compound, space group, case, theory, remark, result
"a single Ir adatom at an A step (with a square microfacet), with Co in every second site of its edge, of Ir(111)", -, -, transition-state theory on r2SCAN+rVV10 with PBEsol's prefactor, "this method missed its lab check on barriers; the adatom is metastable, as it's lower once it enters or rearranges the surface; the added element's arrangement is assumed", hop frequency per pathway on the terrace at 25 °C 4.2e+06 s⁻¹; hop frequency per pathway on the terrace at 100 °C 6.2e+07 s⁻¹; hop frequency per pathway on the terrace at 250 °C 1.3e+09 s⁻¹; hop frequency per pathway on the terrace at 400 °C 7.2e+09 s⁻¹
wurtzite AlN, P63mc, "Re on Al's site, charge 0, atom: N with 4 Al at 1.91 to 1.95 Å and 1 Re at 2.58 Å, 2.6 Å from the defect", PBEsol ΔSCF on r2SCAN geometries, such values missed their lab check, N 1s BE shift vs. pristine crystal 0.39 eV
"gas-phase electron–ReCl₅ collision process yielding the ReCl₄⁺ fragment ion, a neutral Cl atom and 2 free electrons", -, -, PBE0-D3(BJ)//ωB97X-D3(BJ), not checked against measurements, "E_th (thermochemical, 0 K) 10.87 eV"
"polar orthorhombic (space group No. 29, Pca2_1) Hf₀.₅Zr₀.₅O₂ containing W on 12.5% of cation sites and compensating cation-site vacancies on 6.25% of cation sites", -, "stress-free, one quasi-random Zr14Hf12W4O64 cell, single domain, axis 1 the long one and 3 along the polarization as counted from fluorite", PBEsol, not checked against measurements; the polar phase is strongly distorted, C44 59 GPa; C55 39 GPa; C66 78 GPa
H-decorated O vacancy near the interface of amorphous Al₂O₃ on amorphous SiO₂, -, 1.2 Å into the amorphous Al2O3 from interface 1, r2SCAN, one site in one model; shallow levels aren't counted; the passivant doesn't stay bonded at the defect; includes a wider rearrangement of the stack, thermodynamically stable charge state with E_F at the valence band maximum of amorphous Al₂O₃ 3 e; stable charge q with the Fermi energy at the amorphous Al₂O₃ conduction-band edge -1 e
scission of surface-bound CC(O)CHCO into surface-bound CHC(C)O and CO on Mo(111), -, -, RPBE//rev-vdW-DF2, -, "intrinsic activation energy of the surface step, from the adsorbed reactant 0.80 eV"
"free-standing wz-ZnO(10-10) (bulk space group P6_3mc, thickness of 6 cation layers)", -, "at -2% biaxial strain, bare", one-shot HSE06 on r2SCAN+rVV10 orbitals and geometries, this method missed its lab check; the k-mesh can miss a band edge, depth of the bulk valence band maximum below the average of the two surface vacuum levels 7.33 eV
hydrolytic cleavage of the Ge–Cl bond in Ge(OH)₃-Cl in liquid water, -, "3 further explicit waters, in pure water, associative path", ωB97M-V/C-PCM//B3LYP-D4, this method missed its lab check, "ΔG‡ at 25 °C (maximum rise in G from the reactants or any prior minimum) 27.3 kJ/mol; log10 k (Eyring, per bond, k in s⁻¹, 25 °C, pure water) 8.0"
cluster of 2 Rh atoms on the bare MgO(100) surface, -, unreacted with the surface, PBEsol, the same calculation in r2SCAN+rVV10 missed its lab check, energy of the heaped or upright form less the flat-lying form 0.49 eV
dissociation of adsorbed CHCNCH into adsorbed CHNCC and H on the Al/Co-terminated CoAl(110) surface, -, -, RPBE//rev-vdW-DF2, not checked against measurements, "reaction energy E_rxn, non-interacting separate adsorbates 0.31 eV"
gas-phase dissociative ionization e⁻ + SnMeEt → SnEt⁺ + CH3 + 2 e⁻, -, -, ωB97M-V//ωB97X-D3(BJ), not checked against measurements, "E_th (thermochemical, 0 K) 9.04 eV"
gas-phase dissociative ionization e⁻ + Mo(tBu)Cl5 → Mo(tBu)Cl4 + Cl⁺ + 2 e⁻, -, -, ωB97M-V//ωB97X-D3(BJ), not checked against measurements; the neutral has a lower form, "E_th (thermochemical, 0 K) 14.16 eV"